1. Cu6SnMoS8 (F-43m): SG4 directionally averaged hole effective mass (harmonic mean) 0.495 mₑ